DFT results

r2SCAN+rVV10 gives an 8-layer stack of BN in Ab Bc Ca Ab Bc Ca Ab Bc stacking (anion positions in capital letters, lowest atomic plane first) (remark: not checked against measurements) a difference in mean electrostatic potential at the atomic sites (layer 2 minus layer 1, counted from the bottom) of 143.5 mV, a Δne transferred upwards from layer 1 to layer 2 of -3.27 ×10¹² cm⁻², a difference in mean electrostatic potential at the atomic sites (layer 3 minus layer 2, counted from the bottom) of 127.0 mV, a Δne transferred upwards from layer 2 to layer 3 of -3.22 ×10¹² cm⁻², a difference in mean electrostatic potential at the atomic sites (layer 4 minus layer 3, counted from the bottom) of 126.2 mV and a Δne transferred upwards from layer 3 to layer 4 of -3.24 ×10¹² cm⁻². rev-vdW-DF2 with spin-orbit coupling predicts that a 4-layer MoS2 nanosheet with AbA–BcB–AbA–BcB interlayer registry (anion positions in capital letters, lowest atomic plane first) (remark: not checked against measurements) has a difference in mean electrostatic potential at the atomic sites (layer 2 minus layer 1, counted from the bottom) of -51.2 mV, a difference in mean electrostatic potential at the atomic sites (layer 3 minus layer 2, counted from the bottom) of 60.1 mV and a difference in mean electrostatic potential at the atomic sites (layer 4 minus layer 3, counted from the bottom) of -70.0 mV. r2SCAN+rVV10 gives AbA-BcB-CbC-BaB-stacked 4-layer WSe2 (anion positions in capital letters, lowest atomic plane first) (remark: not checked against measurements) a difference in mean electrostatic potential at the atomic sites (layer 2 minus layer 1, counted from the bottom) of -39.6 mV, a Δne transferred upwards from layer 1 to layer 2 of 1.34 ×10¹² cm⁻², a difference in mean electrostatic potential at the atomic sites (layer 3 minus layer 2, counted from the bottom) of -1.2 mV, a Δne transferred upwards from layer 2 to layer 3 of -0.03 ×10¹² cm⁻², a difference in mean electrostatic potential at the atomic sites (layer 4 minus layer 3, counted from the bottom) of -53.9 mV and a Δne transferred upwards from layer 3 to layer 4 of 1.49 ×10¹² cm⁻². r2SCAN+rVV10 gives a 4-layer stack of H-MoTe2 in AbA CaC AbA BaB stacking (anion positions in capital letters, lowest atomic plane first) (remark: not checked against measurements) a difference in mean electrostatic potential at the atomic sites (layer 2 minus layer 1, counted from the bottom) of 55.0 mV, a Δne transferred upwards from layer 1 to layer 2 of -1.64 ×10¹² cm⁻², a difference in mean electrostatic potential at the atomic sites (layer 3 minus layer 2, counted from the bottom) of -49.0 mV, a Δne transferred upwards from layer 2 to layer 3 of 1.57 ×10¹² cm⁻², a difference in mean electrostatic potential at the atomic sites (layer 4 minus layer 3, counted from the bottom) of -7.8 mV and a Δne transferred upwards from layer 3 to layer 4 of 0.11 ×10¹² cm⁻². DFT-LDA gives 5L MoSe2 (AbA/CaC/AbA/CaC/AbA stacking) (anion positions in capital letters, lowest atomic plane first) (remark: not checked against measurements) a difference in mean electrostatic potential at the atomic sites (layer 2 minus layer 1, counted from the bottom) of 78.2 mV, a difference in mean electrostatic potential at the atomic sites (layer 3 minus layer 2, counted from the bottom) of -61.8 mV, a difference in mean electrostatic potential at the atomic sites (layer 4 minus layer 3, counted from the bottom) of 61.8 mV and a difference in mean electrostatic potential at the atomic sites (layer 5 minus layer 4, counted from the bottom) of -78.2 mV. r2SCAN+rVV10 gives a 5-layer stack of WS2 in AbA CaC AbA BcB CbC stacking (anion positions in capital letters, lowest atomic plane first) (remark: not checked against measurements) a difference in mean electrostatic potential at the atomic sites (layer 2 minus layer 1, counted from the bottom) of 60.6 mV, a Δne transferred upwards from layer 1 to layer 2 of -1.74 ×10¹² cm⁻², a difference in mean electrostatic potential at the atomic sites (layer 3 minus layer 2, counted from the bottom) of -54.5 mV, a Δne transferred upwards from layer 2 to layer 3 of 1.72 ×10¹² cm⁻², a difference in mean electrostatic potential at the atomic sites (layer 4 minus layer 3, counted from the bottom) of -55.6 mV and a Δne transferred upwards from layer 3 to layer 4 of 1.70 ×10¹² cm⁻². rev-vdW-DF2 gives a 4-layer stack of InSe in AbbA BccB CbbC BccB stacking (anion positions in capital letters, lowest atomic plane first) (remark: not checked against measurements) a difference in mean electrostatic potential at the atomic sites (layer 2 minus layer 1, counted from the bottom) of 9.2 mV, a difference in mean electrostatic potential at the atomic sites (layer 3 minus layer 2, counted from the bottom) of -0.3 mV and a difference in mean electrostatic potential at the atomic sites (layer 4 minus layer 3, counted from the bottom) of -18.9 mV. DFT-LDA gives a 3-monolayer-thick GaS film stacked AbbA/BccB/CaaC from bottom to top (anion positions in capital letters, lowest atomic plane first) (remark: not checked against measurements) a difference in mean electrostatic potential at the atomic sites (layer 2 minus layer 1, counted from the bottom) of -18.3 mV and a difference in mean electrostatic potential at the atomic sites (layer 3 minus layer 2, counted from the bottom) of -28.7 mV. rev-vdW-DF2 gives a stack of α-In2Se3 (fourfold side down), α-In2Se3 (fourfold side up) and α-In2Se3 (fourfold side down) (bottom to top) in AbBcA CbAaC BcCaB stacking (sites lettered from the bottom, anions in capitals) (remark: not checked against measurements) a difference in mean electrostatic potential at the atomic sites (layer 2 minus layer 1, counted from the bottom) of -27.7 mV and a difference in mean electrostatic potential at the atomic sites (layer 3 minus layer 2, counted from the bottom) of -6.6 mV. HSE06 on r2SCAN+rVV10 geometries predicts that a 5-layer stack of GaSe in AbbA BccB CaaC AbbA BccB stacking (anion positions in capital letters, lowest atomic plane first) (remark: not checked against measurements) has a difference in mean electrostatic potential at the atomic sites (layer 2 minus layer 1, counted from the bottom) of -6.8 mV, a difference in mean electrostatic potential at the atomic sites (layer 3 minus layer 2, counted from the bottom) of -15.1 mV, a difference in mean electrostatic potential at the atomic sites (layer 4 minus layer 3, counted from the bottom) of -16.3 mV and a difference in mean electrostatic potential at the atomic sites (layer 5 minus layer 4, counted from the bottom) of -24.3 mV.